| formula | case | functional | remark | O K-edge onset energy (σ = 0.25 Mb) [eV] | spectral centroid E_c of the oxygen K-edge absorption in the range 528 to 548 eV [eV] | 1st peak energy in O K-XANES (of 3 peaks) [eV] | photon energy of O K-edge absorption peak 2 of 3 [eV] | position of the 3rd of 3 oxygen K-edge X-ray absorption peaks [eV] |
|---|---|---|---|---|---|---|---|---|
| amorphous InGaZnO4 of low density (5.53 g/cm³) | O atom (neighbours Ga at 1.80 Å (which has 4 O), Zn at 1.99 Å (4 O), In at 2.17 Å (5 O)), defect-free, quenched sample 4, 1 eV broadening, energy scale calibrated to ZnO's measured peak | r2SCAN with a full core hole | such values missed their lab check; a learned potential made the glass | 531.73 | 538.62 | 533.4 | 536.3 | 538.1 |